{"compound": "Fe2RuIn3", "space_group": "P4/mmm", "method": "PBEsol", "volume [Å³ per atom]": 16}
{"compound": "TlK2RbBr4", "space_group": "P2/m", "system": "+3.6% (001) biaxial strain", "method": "PBEsol", "remark": "without LO-TO splitting", "top optical phonon [cm⁻¹]": 121}